DFT results

crystal	system	theory	remark	Rh 3d5/2 binding energy (referenced to the Fermi level, calibrated to one measured line) [eV]	Rh 3d5/2 core-level shift with respect to the substrate line [eV]	initial-state component of the Rh 3d5/2 binding energy shift with respect to the substrate line [eV]	final-state contribution to the Rh 3d5/2 core-level shift relative to the substrate peak [eV]
clean Rh(111) surface	surface Rh atom (bonded to 9 Rh, and to C and Al of the adsorbate; 0.2 Å above the adsorbate-free surface's top heavy atom; one of 2 alike) beside intact adsorbed AlMe3, surface coverage 1.01 nm⁻²	r²SCAN ΔSCF on r²SCAN+rVV10 geometries	its lab check passed, but had no case like this	307.21	-0.01	-0.30	0.29